Computed values

cubic diamond (C), lattice vacancy (V_C), charge -2, spin 1, about C3v symmetry, nucleus: C with 4 C at 1.53 to 1.55 Å, 2.44 Å from the atom with the most spin, mean of 3 alike
functional: r²SCAN on HSE06 geometries
remark: in a test radical the isotropic part was over 25% off the all-electron value
isotropic ¹³C hyperfine coupling a: 15.2 MHz
axial ¹³C hyperfine coupling b (A∥ = a + 2b): 1.86 MHz

4H-SiC (space group P6₃mc), Cu atom occupying a Si lattice site (Cu_Si), 4H polytype, charge 0, spin 3/2, on the hexagonal site of Si, about C3v symmetry, nucleus: C with 3 Si at 1.86 Å and 1 Cu at 2.02 Å, 2.02 Å from the atom with the most spin
functional: hybrid DFT (HSE06)
isotropic ¹³C hyperfine coupling a: 22.8 MHz
axial ¹³C hyperfine coupling b (A∥ = a + 2b): 11.4 MHz
net spin on the atom (in its Voronoi cell): 0.399 electrons
net s spin on the atom (in its PAW sphere): 0.017 electrons
net p spin on the atom (in its PAW sphere): 0.212 electrons